DFT results

Task: estimate the DFT (r2SCAN) result for Ag3V5O14 (space group P31m, trigonal).
Answer: density 4.48 g/cm³, energy above competing phases 71 meV/atom and cohesive energy 5.25 eV/atom